Calculated properties

Q: What does r2SCAN give for L12 MgAg3 in Pm-3m (-2.4% biaxial strain in the (001) plane)?
A: The DOS within ~0.2 eV of E$_F$ is 0.261 states/eV per atom, the ⟨v$_F$⟩ is 12.71 10⁵ m/s, the intraband plasma frequency ω$_p$ (isotropic average) is 8.967 eV, the bare in-plane plasma frequency ω$_p$,ab is 8.865 eV, the ħω_p,c is 9.168 eV and the direction-averaged ρλ is 8.575 10⁻¹⁶ Ω m².